r2SCAN+rVV10 run on short-circuited RuO2(100)/Pca2_1-Hf0.5Zr0.5O2(001)/RuO2(100) heterostructure with each electrode terminated by its O plane, 8 cation planes thick, ordered alloy, rutile RuO2 strained to fit the film, abrupt single-domain model, polarization counted from cubic fluorite, with 1/2 O removed for each outermost cation at its top interface, polarized toward the top interface, polarity named as it started, at the interface that the polarization points toward (remark: not checked against measurements; the film didn't stay uniform, so its phase and any polarization are only the starting ones; the relaxation didn't fully converge; an electrode reconstructed; the film reconstructed here) finished: number of contacts from film Hf to electrode Ru, normalized by interface area = 7.6 per nm², min. contact length (film Hf to electrode Ru) = 2.98 Å, average contact length d_avg from hafnium in the film to ruthenium in the electrode = 3.31 Å